Relaxed structures from a DFT study of the gas-phase ligand exchange TaH2Br3 + BH3 → TaH3Br2 + BH2Br

They can include metastable forms and fragments. Learned potentials proposed many of the starting structures.

The reactants' complex (1 B, 3 Br, 5 H and 1 Ta atoms, singlet), relaxed in ωB97X-D3(BJ):
10
pbc="F F F"
Ta -0.396 0.237 0.607
Br -1.577 2.375 0.804
Br -2.496 -1.022 0.39
Br 1.371 0.945 2.161
H -0.203 -1.106 1.671
H -0.527 -0.091 -1.357
B 0.705 -0.311 -1.197
H 1.106 0.732 -0.611
H 0.726 -1.187 -0.276
H 1.292 -0.573 -2.192
